Calculated properties

| formula | symmetry | theory | effective density of states for holes at T = 300 K [per cm³] | separation of the two highest valence bands in the VBM spin channel [eV] | magnitude of the VBM offset between spin channels [eV] |
|---|---|---|---|---|---|
| ZrMoO4 | I41/amd | r2SCAN+U | 1.5e+20 | 0.02 | 0.56 |